Computed values

Compound  System  Theory  Remark  EB(C 1s) (adsorbate-free surface E_vac = 0, calibrated to one experimental line) [eV]
amorphous Ta2O5 surface at a coverage of 4.7 OH per nm²  C atom (in C6H18N3Zr; bonded to 3 H and N; one of 6 alike) of the adsorbed product of the step O-H* + Zr(NMe2)4 → O-Zr(NMe2)3* + HNMe2, θ = 0.79 nm⁻²  PBEsol ΔSCF on r2SCAN+rVV10 geometries  its lab check passed, but had no case like this; one small patch, and a learned potential made the glass; the surface is metastable, as it has a lower form; the product may have lower forms  290.10
adsorbate-free β-Si3N4(0001)  C atom (in C4H9Si; bonded to 3 H and Si) of reacted SiMe4 (split into C4H9Si (on Si) and 3 × H (on N)), θ = 0.67 nm⁻²  PBEsol ΔSCF on r2SCAN+rVV10 geometries  its lab check passed, but had no case like this; the surface is metastable, as it has a lower form; other products may be lower  289.92